Simulation summary

* HoH2 in Fm-3m, (110) surface, ending in HoH2 over HoH2: r²SCAN WF 1.8 eV
* Pd3 Te2 in Cmcm, no. 63, (001) face, outermost layer half a plane of Te, subsurface Pd: r²SCAN WF 4.7 eV